Computed values

| formula | space group | case | functional | remark | result |
|---|---|---|---|---|---|
| CuAl5 | Pmmn | at 1.5 GPa | r2SCAN | - | density of states within about 0.4 eV of the Fermi level 0.365 states/eV per atom |
| CuO2 | Fd-3m | +1% biaxial strain in the (001) plane | PBE | - | density of states within about 0.4 eV of the Fermi level 0.769 states/eV per atom; spin polarisation near the Fermi level 60.23 %; largest spin moment on one atom 0.313 μB; energy relative to the unstrained cell 0.040 meV/atom; mean in-plane stress, positive in tension 0.432 GPa |
| Mg10GeBi | C2, No. 5 | pressure: 1.5 GPa | PBEsol | - | density of states within about 0.4 eV of the Fermi level 0.423 states/eV per atom |
| LiCo2S2O2 | Cm, No. 8 | - | LDA | doubtful | density of states within about 0.4 eV of the Fermi level 0.560 states/eV per atom |
| SnPt2Sb2Te6 | R3m, No. 160 | (0001) in-plane biaxial strain of -2% | rev-vdW-DF2 | - | density of states within about 0.4 eV of the Fermi level 0.489 states/eV per atom; energy relative to the unstrained cell 2.864 meV/atom; mean in-plane stress, positive in tension -0.982 GPa |
| HfTeSe | P-3m1, No. 164 | +0.75% [1-100]/[11-20] shear strain | PBE+D3(BJ) | - | density of states within about 0.4 eV of the Fermi level 0.236 states/eV per atom; energy relative to the unstrained cell 0.196 meV/atom; shear stress 0.315 GPa |
| NbWMo2Se8 | Imm2 | -1.5% biaxial strain in the (010) plane | GFN1-xTB (tight binding) | - | density of states within about 0.4 eV of the Fermi level 0.329 states/eV per atom |
| CuNi2O3 | C2/m, No. 12 | - | r2SCAN | - | density of states within about 0.4 eV of the Fermi level 0.391 states/eV per atom; spin polarisation near the Fermi level -2.90 %; largest spin moment on one atom 1.512 μB |
| B2NP | P3m1, No. 156 | pressure: 6 GPa | r2SCAN+D3(BJ) | - | density of states within about 0.4 eV of the Fermi level 0.215 states/eV per atom |
| Zr4Cr3N7 | C2/m, No. 12 | uniaxially strained by -3% along [100] | r2SCAN+rVV10 | - | density of states within about 0.4 eV of the Fermi level 0.282 states/eV per atom; spin polarisation near the Fermi level 8.72 %; largest spin moment on one atom 3.000 μB |
| W3MoS2Te6 | Pm, No. 6 | uniaxially strained by -1.2% along [100] | LDA | - | density of states within about 0.4 eV of the Fermi level 0.295 states/eV per atom |
| CdO | Fm-3m, No. 225 | - | PBE+D3 | doubtful | density of states within about 0.4 eV of the Fermi level 0.050 states/eV per atom |
| TiSnS2Se2 | Cm, No. 8 | uniaxially strained by -1.2% along [100] | PBE | doubtful: the average over energy may be far from the value at the Fermi level itself, and can even change the other way | density of states within about 0.4 eV of the Fermi level 0.262 states/eV per atom |
| In3NAsSb | P3m1, No. 156 | - | LDA | - | density of states within about 0.4 eV of the Fermi level 0.160 states/eV per atom |
| HfTi2W3N6 | P3m1, No. 156 | - | PBE | - | density of states within about 0.4 eV of the Fermi level 0.377 states/eV per atom |
| Nb3VO8 | Cmmm, No. 65 | uniaxially strained by -1.2% along [001] | PBEsol | - | density of states within about 0.4 eV of the Fermi level 0.456 states/eV per atom; spin polarisation near the Fermi level 27.54 %; largest spin moment on one atom 1.783 μB; energy relative to the unstrained cell 1.387 meV/atom; uniaxial stress, positive in tension -2.660 GPa |